Calculations on monoclinic GaAl2InAs2PSb in Pm with DFT (r2SCAN) yield a hole effective mass (harmonic mean over directions) of 0.187 m0, a highest zone-center phonon frequency of the computed cell of 408.0 cm⁻¹ and an E_mix (ref. GaAl3As2PSb and GaIn3As2PSb, both Pm) of 0.455 meV per atom.